DFT results

HSEsol run on CsAlTe2 [C2/c, no. 15] finished: magnetic moment per atom = 0.0 μ_B/atom
r2SCAN+rVV10 run on bismuth uranate [P-3m1, no. 164] finished: magnetic moment per atom = 0.0 μ_B/atom
HSEsol run on KNa2Hg3Sb3 [P-62m] finished: magnetic moment per atom = 0.0 μ_B/atom
r2SCAN+rVV10 run on ordered Cs2SnI3.5Br2.5 [Pm, no. 6] finished: magnetic moment per atom = 0.0 μ_B/atom
HSE run on aluminium orthophosphate [P21, no. 4] finished: magnetic moment per atom = 0.0 μ_B/atom
r2SCAN+rVV10 run on Rb2(OH)Cl [P21/m] finished: magnetic moment per atom = 0.0 μ_B/atom
r²SCAN run on Li2CeSe2S [Cmmm, no. 65] finished: magnetic moment per atom = 0.0 μ_B/atom
r2SCAN+U+rVV10 run on manganese(III) orthophosphate [Pnma, no. 62] finished: magnetic moment per atom = 0.0 μ_B/atom
r2SCAN+rVV10 run on SrCaI3 [Cmc21, no. 36] finished: magnetic moment per atom = 0.0 μ_B/atom
r2SCAN+rVV10 run on Bi2Sn2Ge5Te10 [R3m, no. 160] finished: magnetic moment per atom = 0.0 μ_B/atom
r2SCAN+rVV10 run on Tl2SiCl6 [P63mc, no. 186] finished: magnetic moment per atom = 0.0 μ_B/atom
r2SCAN+rVV10 run on LiLu2CuTe4 [P3m1, no. 156] finished: magnetic moment per atom = 0.0 μ_B/atom
GGA-PBEsol run on La3Ni10H17 [P-31m, no. 162] finished: magnetic moment per atom = 0.0 μ_B/atom
HSE run on Lu2MgS4 [Pnma, no. 62] finished: magnetic moment per atom = 0.0 μ_B/atom
r2SCAN+rVV10 run on BaCu2S2 [P-3m1, no. 164] finished: magnetic moment per atom = 0.0 μ_B/atom
r²SCAN run on KNaO [P-43m] finished: magnetic moment per atom = 0.0 μ_B/atom